Computed values

PET-MAD-S 1.6 (machine-learned potential) predicts that LuLiRb₂F₆ [Fm3̄m] has an E_form of -3.63 eV/atom.

r²SCAN predicts that Pb₅Ge₄Si₃ [P3m1] has an E_form of 0.31 eV/atom.

optB88-vdW gives VSnS₃Se [P3m1] (remark: doubtful: it includes the strain energy of another functional's geometry) an E_form of -0.54 eV/atom.

revTPSS gives Co2CuAl [Fm-3m] an E_form of -0.12 eV/atom.

HSE predicts that PdCuBa₄O₆ [C2/m] has an E_form of -1.99 eV/atom.

GGA-PBEsol gives Na₂RbCsSe₂ [P4mm] an E_form of -1.10 eV/atom.

N12 gives MnRuTe₄ [P2/m] (remark: doubtful: it includes the strain energy of another functional's geometry) an E_form of -0.13 eV/atom.

HSE predicts that L12 PdPt₃ has an E_form of -0.04 eV/atom.

r2SCAN+D3(BJ)-ATM gives Cs₃BO₃ [P6₃/m] (remark: doubtful: it includes the strain energy of another functional's geometry) an E_form of -2.07 eV/atom.

HSE predicts that SnInMg₆ [P4/mmm] has an E_form of -0.12 eV/atom.

LDA gives Pt₃NiTi₄Ge₄ [P4̄3m] (remark: doubtful: it includes the strain energy of another functional's geometry) an E_form of -0.86 eV/atom.

r²SCAN gives GaAlIn₂Te₄ [C2] an E_form of -0.36 eV/atom.

SOGGA gives LaAuZnAl2 [I-4m2] an E_form of -0.54 eV/atom.

SCAN predicts that ZnHgMgSe₃ [P3m1] has an E_form of -0.79 eV/atom.

HSE gives Al₂ZnAgSr [Imm2] (remark: doubtful: it includes the strain energy of another functional's geometry) an E_form of -0.22 eV/atom.

PET-OMat-S (machine-learned potential) predicts that LaCuBi2 [P4/nmm] has an E_form of -0.52 eV/atom.

r2SCAN+D3(BJ) predicts that ZrHf₂S₂Se₄ [C2/m] has an E_form of -1.67 eV/atom.

PET-OMat-S (machine-learned potential) gives ZnLi₂SiS₂Te₂ [C2] an E_form of -0.75 eV/atom.

LAK predicts that Zn₅Mg₃S₅Se₃ [P3m1] (remark: doubtful: it includes the strain energy of another functional's geometry) has an E_form of -1.24 eV/atom.

GGA-PBEsol gives Sc₄O₂SbTe [P6̄m2] an E_form of -1.86 eV/atom.

r²SCAN gives Ga₃AsSb₂ [P3m1] an E_form of -0.27 eV/atom.

PBEsol+D3(BJ) predicts that Al₇P₅Sb₂ [R3m] (remark: doubtful: it includes the strain energy of another functional's geometry) has an E_form of -0.30 eV/atom.

MACE-MPA-0 (machine-learned potential) predicts that Ru₂YSiP [I4mm] has an E_form of -1.01 eV/atom.

HSE gives Ti3Ga5 [Pmmm] an E_form of -0.49 eV/atom.